Task: estimate the r2SCAN ΔSCF on r2SCAN+rVV10 geometries result for a surface Ru atom (bonded to 2 O and 9 Ru, and to Ti of the adsorbate; 1.3 Å below the adsorbate-free surface's top heavy atom) beside the adsorbed product of the step TiCl4 → TiCl3* + Cl* on (0001) face of ruthenium with 25% of its hcp hollows filled by oxygen in a 2×2 superstructure (coverage 0.99 per nm²) (remark: its lab check passed, but had no case like this; the product may have lower forms).
Answer: ruthenium 3d5/2 electron binding energy below the Fermi level after calibration against a single experimental peak 279.96 eV, EB(Ru 3d5/2) − EB(substrate Ru 3d5/2) -0.04 eV, initial-state component of the Ru 3d5/2 binding energy shift with respect to the substrate line 0.02 eV and ΔBE_final(Ru 3d5/2) vs. substrate peak -0.06 eV